DFT results

At the DFT-HSE06 level, V_Si near the interface in SiO2/4H-SiC model 3, with SiO2 on both polar faces (SiO2/4H-SiC(0001) (Si face) interface 1, site in the 4H-SiC 5.8 Å from the interface, 4 C neighbours) (remark: one site in one model; this method missed its lab check) shows an isotropic C-13 hyperfine coupling of the atom with the most spin (charge state -3) of 154.0 MHz.